DFT results

baddeleyite-type hafnium oxide, O_i defect, net spin 1 μB at charge +1 and 0 μB at charge 0 | DFT-HSE06 (remark: the host also self-traps holes; such energies were too low in their lab check) | optical ionization energy (vertical) for hole detrapping from charge +1 2.72 eV